Calculated properties

Compound, Case, Theory, Remark, Result
the reaction CH3N(CH)CHCH* → CH3NCH* + C2H2* on Co/Si-terminated CoSi2(110), -, harmonic transition-state theory on RPBE//rev-vdW-DF2, -, "log10 of the forward rate constant in s⁻¹ (200 °C) -0.4; log10 of the forward rate constant in s⁻¹ (300 °C) 1.8; log10 of the forward rate constant in s⁻¹ (400 °C) 3.4; log10 of the backward rate constant in s⁻¹ (300 °C, per site at unit coverages) -1.6"
O abstraction from HCOOH* forming CHOH* and O* on Ir(211) functionalized with 1.6 acac per nm², "1.82 nm² cell, acac: acetylacetonate", harmonic transition-state theory on optB88-vdW//rev-vdW-DF2, "the same calculation in rev-vdW-DF2 missed its lab check on clean surfaces' barriers; the layer rearranges into a lower form than its reference; the layer has a lower arrangement that the search missed; counts from the reactant's rearranged layer; the top may be too high, as its layer is in a higher form than the reactant's; the search may have missed a lower arrangement of the layer", log10 of the forward rate constant in s⁻¹ (200 °C) 4.4; log10 of the forward rate constant in s⁻¹ (300 °C) 5.7; log10 of the forward rate constant in s⁻¹ (400 °C) 6.6
dissociation of adsorbed SiClI into adsorbed SiCl and I on Ni/Si-terminated NiSi(010) (b < a < c setting), -, harmonic transition-state theory on RPBE//rev-vdW-DF2, -, "log10 of the forward rate constant in s⁻¹ (200 °C) 10.3; log10 of the forward rate constant in s⁻¹ (300 °C) 10.7; log10 of the forward rate constant in s⁻¹ (400 °C) 11.0; log10 of the backward rate constant in s⁻¹ (300 °C, per site at unit coverages) 7.2"
reaction cyclo[C(CHC)CCHCHCH]* → cyclo[CCCHCHCH]* + CHC* on Al-terminated Ni2Al3(10-11), -, harmonic transition-state theory on optB88-vdW//rev-vdW-DF2, the same calculation in rev-vdW-DF2 missed its lab check on barriers, "log10 of the forward rate constant in s⁻¹ (200 °C) -4.0; log10 of the forward rate constant in s⁻¹ (300 °C) -1.1; log10 of the forward rate constant in s⁻¹ (400 °C) 1.0; log10 of the backward rate constant in s⁻¹ (300 °C, per site at unit coverages) -1.0"
reaction Co(acac)3* → Co(acac)2* + acac* on Co/Si-terminated CoSi(100) precovered with 5.1 Cl per nm², "1.56 nm² cell, acac: acetylacetonate", harmonic transition-state theory on optB88-vdW//rev-vdW-DF2, "the same calculation in rev-vdW-DF2 missed its lab check on clean surfaces' barriers; only an estimate, as no saddle converged; may be too fast, as any rise to the separated fragments isn't counted", "log10 of the forward rate constant in s⁻¹ (200 °C) -2.2; log10 of the forward rate constant in s⁻¹ (300 °C) -0.1; log10 of the forward rate constant in s⁻¹ (400 °C) 1.4; log10 of the reaction probability per collision from the gas (300 °C, if the layer doesn't block it) -11.1"
decomposition of SiCl4* to SiCl3* + Cl* over silicon-terminated NbSi2(10-12) with preadsorbed iodine (5.2 atoms/nm²), 1.53 nm² cell, harmonic transition-state theory on r²SCAN+rVV10//rev-vdW-DF2, "the same calculation in rev-vdW-DF2 missed its lab check on clean surfaces' barriers; the surface itself rearranges; may be too fast, as any rise to the separated fragments isn't counted", "log10 of the forward rate constant in s⁻¹ (200 °C) -3.0; log10 of the forward rate constant in s⁻¹ (300 °C) -0.4; log10 of the forward rate constant in s⁻¹ (400 °C) 1.4; log10 of the reaction probability per collision from the gas (300 °C, if the layer doesn't block it) -12.3"
reaction Ti(CH3NCH2)(N(CH3)2)Cl2* → Ti(N(CH3)2)Cl2* + CH3NCH2* on Si-terminated C49-TiSi2(021) (axes a < c < b), -, harmonic transition-state theory on optB88-vdW//rev-vdW-DF2, the same calculation in rev-vdW-DF2 missed its lab check on barriers, "log10 of the forward rate constant in s⁻¹ (200 °C) 6.2; log10 of the forward rate constant in s⁻¹ (300 °C) 7.4; log10 of the forward rate constant in s⁻¹ (400 °C) 8.3; log10 of the backward rate constant in s⁻¹ (300 °C, per site at unit coverages) 8.0"
the reaction Rh(hfac)(CO)2* → Rh(CF3C(O)CC(CF3)O)(CO)2* + H* on Rh(211) precovered with 5.6 O per nm², "1.78 nm² cell, hfac: hexafluoroacetylacetonate", harmonic transition-state theory on optB88-vdW//rev-vdW-DF2, "the same calculation in rev-vdW-DF2 missed its lab check on clean surfaces' barriers; may be too fast, as any rise to the separated fragments isn't counted", "log10 of the forward rate constant in s⁻¹ (200 °C) -1.4; log10 of the forward rate constant in s⁻¹ (300 °C) 1.1; log10 of the forward rate constant in s⁻¹ (400 °C) 2.9; log10 of the reaction probability per collision from the gas (300 °C, if the layer doesn't block it) 0.0"
"elementary step Al(N(CH3)2)3Cl(ads) → Al(N(CH3)2)3(ads) + Cl(ads) on ZrAl3(110) (D0₂₃ structure, Al termination)", -, harmonic transition-state theory on optB88-vdW//rev-vdW-DF2, the same calculation in rev-vdW-DF2 missed its lab check on barriers, "log10 of the forward rate constant in s⁻¹ (200 °C) 6.7; log10 of the forward rate constant in s⁻¹ (300 °C) 8.0; log10 of the forward rate constant in s⁻¹ (400 °C) 8.9; log10 of the backward rate constant in s⁻¹ (300 °C, per site at unit coverages) 3.6"
the reaction (CH3)3CNH2* → CH3C(CH2)(CH3)NH2* + H* on Ru(0001) precovered with 1.9 (MeCp) per nm², 1.59 nm² cell, harmonic transition-state theory on optB88-vdW//rev-vdW-DF2, "the same calculation in rev-vdW-DF2 missed its lab check on clean surfaces' barriers; may be too fast, as any rise to the separated fragments isn't counted", log10 of the forward rate constant in s⁻¹ (200 °C) 5.0; log10 of the forward rate constant in s⁻¹ (300 °C) 6.3; log10 of the forward rate constant in s⁻¹ (400 °C) 7.2
"SiH4(ads) → SiH3(ads) + H(ads) on WSi2(112) (tetragonal, Si termination, Br precoverage 6.4 nm⁻²)", 1.24 nm² cell, harmonic transition-state theory on rev-vdW-DF2, this method missed its lab check on clean surfaces' barriers; the surface itself rearranges; the layer has a lower arrangement that the search missed, log10 of the forward rate constant in s⁻¹ (200 °C) 2.7; log10 of the forward rate constant in s⁻¹ (300 °C) 4.2; log10 of the forward rate constant in s⁻¹ (400 °C) 5.2
reaction Ni(acac)* → Ni(CH3C(O)CHC(CH2)O)* + H* on Al-terminated NiAl(100), acac: acetylacetonate, harmonic transition-state theory on rev-vdW-DF2, this method missed its lab check on barriers, "log10 of the forward rate constant in s⁻¹ (200 °C) 5.7; log10 of the forward rate constant in s⁻¹ (300 °C) 6.8; log10 of the forward rate constant in s⁻¹ (400 °C) 7.6; log10 of the backward rate constant in s⁻¹ (300 °C, per site at unit coverages) -1.3"
the reaction Hf(NH2)Cp2Cl2* → HfCp2(NH)Cl2* + H* on Hf/N-terminated HfN(100), -, harmonic transition-state theory on RPBE//rev-vdW-DF2, "an adsorbate's ring lies on the surface, and has nearly left its metal", log10 of the forward rate constant in s⁻¹ (200 °C) 2.6; log10 of the forward rate constant in s⁻¹ (300 °C) 4.3; log10 of the forward rate constant in s⁻¹ (400 °C) 5.5
fragmentation of surface-bound Si3H8 into SiH3SiH2 and SiH3 adsorbates on Si-terminated Mo3Si(110) after preadsorption of 8.9 × 10¹⁴ Cl atoms/cm², 1.35 nm² cell, harmonic transition-state theory on rev-vdW-DF2, "this method missed its lab check on clean surfaces' barriers; the layer rearranges into a higher form than its reference, and a lower one may exist; DFT didn't follow the whole path", "log10 of the forward rate constant in s⁻¹ (200 °C) -13.5; log10 of the forward rate constant in s⁻¹ (300 °C) -9.5; log10 of the forward rate constant in s⁻¹ (400 °C) -6.6; log10 of the backward rate constant in s⁻¹ (300 °C, per site at unit coverages) 5.9; log10 of the reaction probability per collision from the gas (300 °C, if the layer doesn't block it) -22.9"
reaction Rh(CH2CHCH2)(CO)2* → Rh(CH2CHCH2)(CO)* + CO* on Si-terminated MnP-type RhSi(011) (b < a < c) with 12.6 Si per nm² preadsorbed, 1.58 nm² cell, harmonic transition-state theory on r²SCAN+rVV10//rev-vdW-DF2, "the same calculation in rev-vdW-DF2 missed its lab check on clean surfaces' barriers; an adsorbed state may be short-lived; the barrier may be too high, as the path starts above the reactants' lowest state; the search may have missed a lower arrangement of the layer; may be too fast, as any rise to the separated fragments isn't counted", log10 of the forward rate constant in s⁻¹ (200 °C) 3.0; log10 of the forward rate constant in s⁻¹ (300 °C) 4.6; log10 of the forward rate constant in s⁻¹ (400 °C) 5.7
dissociation of adsorbed CH3OH into adsorbed CH2OH and H on PF3-precovered Mo(110) (3.6 PF3 per nm²), 1.12 nm² cell, harmonic transition-state theory on r²SCAN+rVV10//rev-vdW-DF2, the same calculation in rev-vdW-DF2 missed its lab check on clean surfaces' barriers, "log10 of the forward rate constant in s⁻¹ (200 °C) 5.1; log10 of the forward rate constant in s⁻¹ (300 °C) 6.4; log10 of the forward rate constant in s⁻¹ (400 °C) 7.3; log10 of the backward rate constant in s⁻¹ (300 °C, per site at unit coverages) 1.5"
"SiH3CH3(ads) → SiH2CH3(ads) + H(ads) on MoSi2(112) (tetragonal, Si termination, I precoverage 5.6 nm⁻²)", 1.24 nm² cell, harmonic transition-state theory on RPBE//rev-vdW-DF2, "the surface itself rearranges; the barrier may be far too high, as the path may not begin at the reactant's lowest pose; the layer rearranges into a higher form than its reference, and a lower one may exist; the search may have missed a lower arrangement of the layer; the reactant is unbound in this method, so this means little", log10 of the forward rate constant in s⁻¹ (200 °C) -6.7; log10 of the forward rate constant in s⁻¹ (300 °C) -3.4; log10 of the forward rate constant in s⁻¹ (400 °C) -1.1
"I atom transfer from adsorbed SiBr2I2 to the Si-terminated Mo5Si3(110) surface, leaving SiBr2I*", -, harmonic transition-state theory on rev-vdW-DF2, this method missed its lab check on barriers; a much lower path may exist; DFT didn't follow the whole path, "log10 of the forward rate constant in s⁻¹ (200 °C) -5.0; log10 of the forward rate constant in s⁻¹ (300 °C) -1.9; log10 of the forward rate constant in s⁻¹ (400 °C) 0.4; log10 of the backward rate constant in s⁻¹ (300 °C, per site at unit coverages) -6.2; log10 of the reaction probability per collision from the gas (300 °C) 0.0"
copper–ligand dissociation step Cu(CH3CH(CH3)NC(CH3)NC(CH3)CH3)* → Cu* + CH3CH(CH3)NC(CH3)NC(CH3)CH3* on the Al/Cu-terminated θ-CuAl2(101) slab, -, harmonic transition-state theory on r²SCAN+rVV10//rev-vdW-DF2, the same calculation in rev-vdW-DF2 missed its lab check on barriers, "log10 of the forward rate constant in s⁻¹ (200 °C) 13.0; log10 of the forward rate constant in s⁻¹ (300 °C) 13.0; log10 of the forward rate constant in s⁻¹ (400 °C) 13.0; log10 of the backward rate constant in s⁻¹ (300 °C, per site at unit coverages) 9.4"
CCCC(CF2)O(ads) → CCCC(CF)O(ads) + F(ads) on Al/Cu-terminated η2-CuAl(001) in the b < c < a axis setting, -, harmonic transition-state theory on optB88-vdW//rev-vdW-DF2, the same calculation in rev-vdW-DF2 missed its lab check on barriers; the saddle has no imaginary mode on a rigid slab; the saddle is mainly another motion than the bond's breaking, log10 of the forward rate constant in s⁻¹ (200 °C) 10.0; log10 of the forward rate constant in s⁻¹ (300 °C) 10.4; log10 of the forward rate constant in s⁻¹ (400 °C) 10.7
the reaction cyclo[CH2CH2CH2CH2CH2CH2]* → cyclo[CH2CH2CH2CH2CH2CH]* + H* on Si/Ti-terminated Ti5Si3(0001), -, harmonic transition-state theory on RPBE//rev-vdW-DF2, "the program warned about an electronic state; the reactant is unbound in this method, so this means little", log10 of the forward rate constant in s⁻¹ (200 °C) 4.5; log10 of the forward rate constant in s⁻¹ (300 °C) 5.8; log10 of the forward rate constant in s⁻¹ (400 °C) 6.7
breakdown of Al(C2H5)3F already adsorbed on Al/Ru-terminated RuAl(110) into Al(C2H5)2F* and C2H5*, -, harmonic transition-state theory on r²SCAN+rVV10//rev-vdW-DF2, the same calculation in rev-vdW-DF2 missed its lab check on barriers; a bond is so stretched that an adsorbate may be little more than its pieces; the slab's lower magnetic state isn't used, log10 of the forward rate constant in s⁻¹ (200 °C) 12.5; log10 of the forward rate constant in s⁻¹ (300 °C) 12.6; log10 of the forward rate constant in s⁻¹ (400 °C) 12.6
reaction Ti(N(CH3)2)2Cl2* → Ti(N(CH3)2)2Cl* + Cl* on Al-terminated γ-TiAl(110) precovered with 7.3 CH3 per nm², 1.37 nm² cell, harmonic transition-state theory on rev-vdW-DF2, "this method missed its lab check on clean surfaces' barriers; the surface itself rearranges; the layer rearranges into a lower form than its reference; an adsorbed state may be short-lived; the barrier may be far too high, as the path may not begin at the reactant's lowest pose; counts from the reactant's rearranged layer; may be too fast, as any rise to the separated fragments isn't counted", log10 of the forward rate constant in s⁻¹ (200 °C) 4.3; log10 of the forward rate constant in s⁻¹ (300 °C) 5.6; log10 of the forward rate constant in s⁻¹ (400 °C) 6.5
the reaction C2H2* → CHC* + H* on Ru/Si-terminated CsCl-type RuSi(110) precovered with 14.4 Si per nm², 0.97 nm² cell, harmonic transition-state theory on optB88-vdW//rev-vdW-DF2, "the same calculation in rev-vdW-DF2 missed its lab check on clean surfaces' barriers; the surface itself rearranges; an adsorbed state may be short-lived; the barrier may be too high, as the path starts above the reactants' lowest state; the barrier may be too low, as DFT didn't follow the whole path", log10 of the forward rate constant in s⁻¹ (200 °C) -6.7; log10 of the forward rate constant in s⁻¹ (300 °C) -3.2; log10 of the forward rate constant in s⁻¹ (400 °C) -0.7